TPSS gives a neutral Sb vacancy in rhombohedral NaBa<sub>3</sub>SbO<sub>6</sub> in R-3c (supercell of 44 atoms) a total magnetic moment per cell of 5 μB and a maximum spin magnetic moment on a single atom of 0.601 μB.
r2SCAN+D3(BJ) predicts that Rh substituting for Zn in orthorhombic ZnSiN2 in Pna21 (1 in 8) has a total magnetic moment per cell of 3 μB and a maximum spin magnetic moment on a single atom of 1.775 μB.
mBJ predicts that a N-for-O substitution (next to 2 Hf and 1 Sn) in orthorhombic HfSnO<sub>4</sub> in Pmn2<sub>1</sub> (with 12.5% nitrogen) has a total magnetic moment per cell of 1 μB and a maximum spin magnetic moment on a single atom of 0.597 μB.
PBEsol predicts that a vanadium-for-Mn substitution in β-Mn<sub>3</sub>Al<sub>9</sub>Si (site fraction 1/6) (remark: doubtful: the moment doesn't fit the electron count, so bands are partly filled on this k-mesh) has a total magnetic moment per cell of 2.287 μB and a maximum spin magnetic moment on a single atom of 0.661 μB.
rVV10 predicts that a Rh-for-Ag substitution in orthorhombic silver tricyanomethanide (AgC<sub>4</sub>N<sub>3</sub>) in Ima2 (with 16.7% rhodium) (remark: doubtful: the cell isn't fully relaxed) has a total magnetic moment per cell of 2 μB and a maximum spin magnetic moment on a single atom of 1.369 μB.
PBEsol+U gives neutral Li at an interstitial site in trigonal BaCuO<sub>6</sub>I in P312 (supercell of 54 atoms) a total magnetic moment per cell of 11 μB and a maximum spin magnetic moment on a single atom of 0.873 μB.
PBEsol gives a Bi-for-Si substitution (next to 2 Co, 2 Ni and 1 Si) in tetragonal Hf<sub>2</sub>CoNi<sub>3</sub>Si<sub>4</sub> in P-4m2 (with 6.25% bismuth) (remark: doubtful) a total magnetic moment per cell of 2.179 μB.
EV93 predicts that a neutral Mn vacancy in rhombohedral Ca<sub>3</sub>MnNiO<sub>6</sub> in R-3c (supercell of 44 atoms) (remark: not the ground state) has a total magnetic moment per cell of 14.99 μB and a maximum spin magnetic moment on a single atom of 2.619 μB.
PBEsol+U predicts that neutral Ar at an interstitial site in trigonal RaMnTeO<sub>6</sub> in P312 (supercell of 27 atoms) has a total magnetic moment per cell of 9.001 μB and a maximum spin magnetic moment on a single atom of 3.050 μB.
PBEsol gives a Fe-for-Co substitution (8-fold site) in rhombohedral MnCo<sub>4</sub>Ga<sub>3</sub> in R-3m (site fraction 1/16) a total magnetic moment per cell of 17.15 μB and a maximum spin magnetic moment on a single atom of 2.894 μB.
r2SCAN predicts that a Bi-for-Sn substitution in monoclinic SnGaF<sub>5</sub> in C2/c (with 25% bismuth) has a total magnetic moment per cell of 1 μB and a maximum spin magnetic moment on a single atom of 0.176 μB.
HISS gives a vanadium-for-Hf substitution in monoclinic Hf<sub>2</sub>MoO<sub>6</sub> in C2/m (with 25% vanadium) a total magnetic moment per cell of 5 μB and a maximum spin magnetic moment on a single atom of 1.707 μB.
AM05 predicts that a Hf-for-Nb substitution in cubic NbCo<sub>4</sub>Ni in F-43m (site fraction 1/4) (remark: doubtful) has a total magnetic moment per cell of 19 μB.
GAM gives a P-for-Ge substitution in tetragonal Zr<sub>3</sub>GeO<sub>8</sub> in I-42m (site fraction 1/4) a total magnetic moment per cell of 0.999 μB and a maximum spin magnetic moment on a single atom of 0.318 μB.
r2SCAN predicts that neutral Se on the Bi site in monoclinic KP<sub>2</sub>BiSe<sub>6</sub> in P2<sub>1</sub> (supercell of 40 atoms) has a total magnetic moment per cell of 1 μB and a maximum spin magnetic moment on a single atom of 0.230 μB.
PBEsol gives a Sb-for-Si substitution in monoclinic gadolinium oxyorthosilicate (site fraction 1/4) a total magnetic moment per cell of 57 μB and a maximum spin magnetic moment on a single atom of 6.866 μB.